Computed values

Formula  Case  Theory  Surface energy [J/m2]
MnP-type NiGe  (001) facet, t_film = 11.5 Å  PET-OMat-S (machine-learned potential)  1.24